DFT results

## monoclinic HfO2, complex of a substitutional barium impurity at the hafnium site and a substitutional sulfur impurity at the oxygen site (Ba_Hf–S_O), charge +2, at a 3-fold site of O, C1 symmetry, atom: the defect's S, with 2 O, 3 Hf and 1 Ba as neighbours
RPBE at r²SCAN's lattice results
Einstein frequency along the stiffest axis (all other atoms fixed): 522 cm⁻¹

## amorphous SiO2 with 4.1 OH/nm², band of the umbrella of CH3 bonded to C (one mode per cell) at the reacting site after the step O-H* + O-Si(nPr)Cl2* → (O)2Si(nPr)Cl* + HCl (earlier: Si(nPr)Cl3 binds at O-H and loses Cl as HCl), 1.5 nm² supercell
r²SCAN+rVV10 results
remark: not checked against measurements; one small patch, and a learned potential made the glass; the product may have lower forms
infrared band strength per cell for out-of-plane polarisation: 1.4 km/mol